Calculated properties

At the PBE0 level, Bi1 Cu1 Se2 (space group R3m) (remark: doubtful) shows a calculated minimum direct band gap of 1.289 eV. According to DFT-HSE06, Al1 Ga1 N6 Sc4 (space group Amm2) (in the Sc4InAlN6 lattice) has a calculated minimum direct band gap of 1.796 eV. According to MN15, Ag1 As2 In3 S2 (space group P-4m2) (under 3 GPa pressure) has a calculated minimum direct band gap of 2.149 eV. According to DSH, NiAs-type MgS (space group P63/mmc) has a calculated minimum direct band gap of 5.206 eV. At the TASK level, Ga1 In3 O6 (space group R3) shows a calculated minimum direct band gap of 3.092 eV. According to B1WC, Ge2BiGaTe5 (space group Cm) has a calculated minimum direct band gap of 1.192 eV. At the DFT-HSE06 level, Cl2 Mg1 (space group I-42d) shows a calculated minimum direct band gap of 6.860 eV. As measured, Cl2 Mg1 (R-3m) has a band gap of 9.2 eV. At the r2SCANh level, Cd1 Hg3 Te4 (space group I-42m) (under 3 GPa pressure) shows a calculated minimum direct band gap of 0.500 eV.